* RuNb₄ in R3̄m, No. 166: PET-OMAD-S (machine-learned potential) VRH shear modulus G 65.35 GPa, modulus of elasticity (Hill average) 175.6 GPa, elastic stiffness c11 267.4 GPa, elastic stiffness c12 143.9 GPa, elastic stiffness c13 151.6 GPa, elastic stiffness c33 258.7 GPa
* Bi₂Ba₄KRbO₁₀ in C2/m, No. 12: MACE-MPA-0 (machine-learned potential) VRH shear modulus G 29.10 GPa, modulus of elasticity (Hill average) 75.86 GPa, maximum zone-centre phonon frequency ω_max of the modelled cell 586.0 cm-1, enthalpy of mixing ΔH_mix from the Immm end members KBa₂BiO₅ and RbBa₂BiO₅ -0.599 meV atom⁻¹, νH 0.303, polycrystalline longitudinal sound velocity 4.221 km/s
* Al₂Ag₂Ba in I4/mmm, No. 139: MACE-MPA-0 (machine-learned potential) VRH shear modulus G 17.75 GPa, modulus of elasticity (Hill average) 46.07 GPa, elastic stiffness c11 67.02 GPa, elastic stiffness c12 22.96 GPa, elastic stiffness c13 29.86 GPa, elastic stiffness c33 45.93 GPa
* GaIn₄As₃Sb₂ in R3m, No. 160: PBEsol VRH shear modulus G 23.14 GPa, modulus of elasticity (Hill average) 60.16 GPa, elastic stiffness c11 82.32 GPa, elastic stiffness c12 35.60 GPa, elastic stiffness c13 29.81 GPa, elastic stiffness c33 96.54 GPa
* Bi₂Ag₃K₂Fr in R3̄m, No. 166: HSE06 VRH shear modulus G 9.58 GPa, modulus of elasticity (Hill average) 24.09 GPa, elastic stiffness c11 29.56 GPa, elastic stiffness c12 10.46 GPa, elastic stiffness c13 11.46 GPa, elastic stiffness c33 23.60 GPa
* Ag₃GeTe₄ in Pmn2₁, No. 31: PET-OMAD-S (machine-learned potential) VRH shear modulus G 9.51 GPa, modulus of elasticity (Hill average) 26.65 GPa, maximum zone-centre phonon frequency ω_max of the modelled cell 211.1 cm-1, νH 0.402, polycrystalline longitudinal sound velocity 3.048 km/s, transverse wave speed cT in a polycrystalline solid 1.235 km/s
* Ga₂GeO₅ in C2/c, No. 15: PBEsol VRH shear modulus G 62.51 GPa, modulus of elasticity (Hill average) 166.4 GPa, νH 0.331, polycrystalline longitudinal sound velocity 6.728 km/s, transverse wave speed cT in a polycrystalline solid 3.383 km/s, θD from elastic constants 506.3 K
* ZnAgYLa in P4mm, No. 99: PET-MAD-S 1.6 (machine-learned potential) VRH shear modulus G 20.95 GPa, modulus of elasticity (Hill average) 55.65 GPa, elastic stiffness c11 70.65 GPa, elastic stiffness c12 44.19 GPa, elastic stiffness c13 44.19 GPa, elastic stiffness c33 81.04 GPa
* Bi₂Ca₃Sb in P6₃/mcm, No. 193: PBEsol VRH shear modulus G 14.14 GPa, modulus of elasticity (Hill average) 37.64 GPa, elastic stiffness c11 48.54 GPa, elastic stiffness c12 36.98 GPa, elastic stiffness c13 19.22 GPa, elastic stiffness c33 88.60 GPa
* InAl2P2Sb in Cm: PET-OMat-S (machine-learned potential) VRH shear modulus G 34.05 GPa, modulus of elasticity (Hill average) 86.26 GPa, νH 0.267, empirically predicted hardness HV 5.141 GPa
* NiCoPdPt₃Si₆ in Pm, No. 6: PET-OMat-S (machine-learned potential) VRH shear modulus G 60.97 GPa, modulus of elasticity (Hill average) 163.7 GPa, maximum zone-centre phonon frequency ω_max of the modelled cell 396.9 cm-1, enthalpy of mixing ΔH_mix from the Pmm2 end members Pt₃PdNi₂Si₆ and Pt₃PdCo₂Si₆ -5.058 meV atom⁻¹, νH 0.342, polycrystalline longitudinal sound velocity 5.071 km/s
* Ti2TaCu6 in P6/mmm: EAM (force field) VRH shear modulus G 46.72 GPa, modulus of elasticity (Hill average) 124.1 GPa, elastic stiffness c11 203.1 GPa, elastic stiffness c12 88.10 GPa, elastic stiffness c13 65.17 GPa, elastic stiffness c33 237.4 GPa